DFT results

compound & symmetry & case & method & remark & result \\
\hline
CaLi$_{2}$S$_{4}$Si & I-42m, #121 & - & TASK & - & calculated direct band gap 4.010 eV \\
CaOTeZn & P6$_{3}$mc, #186 & - & HSE06 hybrid DFT & - & calculated direct band gap 2.555 eV \\
O$_{2}$Sr & Immm, #71 & +2% uniaxial strain along [100], other dimensions held & HSE06 hybrid DFT & - & calculated direct band gap 4.413 eV; elastic strain energy 2.136 meV per atom; uniaxial stress (tension positive) 2.453 GPa \\
Mg2CdHg4S7 & R3m & +1.5% biaxial strain in the (0001) plane & DSH & - & calculated direct band gap 1.395 eV \\
3R-CuLaO$_{2}$ & - & +3% uniaxial strain along [11-20], other dimensions held & MS1 & - & calculated direct band gap 2.843 eV \\
AlO$_{4}$V & F-43m, #216 & -1% biaxial strain in the (001) plane & HSE06 hybrid DFT & - & calculated direct band gap 5.305 eV; elastic strain energy 1.040 meV per atom; average of the two in-plane principal stresses (tension taken as positive) -0.802 GPa \\
Sc3Al2N5 & R-3m & +3% biaxial strain in the (0001) plane & DFT-LDA & - & calculated direct band gap 1.618 eV \\
AgCuS$_{6}$Sc$_{2}$Sn$_{2}$ & Cm, #8 & +2% uniaxial strain along [100] & HSE06 hybrid DFT & - & calculated direct band gap 2.234 eV \\
GaIn$_{3}$P$_{2}$Sb$_{2}$ & C2, #5 & +3% biaxial strain in the (100) plane & HSE06 hybrid DFT & - & calculated direct band gap 0.497 eV; elastic strain energy 12.87 meV per atom; average of the two in-plane principal stresses (tension taken as positive) 2.342 GPa \\
ordered Cd$_{0.2}$Hg$_{0.8}$S & I-4, #82 & - & r2SCAN meta-GGA & doubtful: the gap is so narrow that the bands may be crossed or inverted & calculated direct band gap 0.128 eV \\
InLi$_{2}$S$_{3}$SeY & Pm, #6 & - & DFT (PBEsol) & - & calculated direct band gap 1.203 eV \\
AsTeCl & P63mc & - & LC-ωPBE & - & calculated direct band gap 5.660 eV \\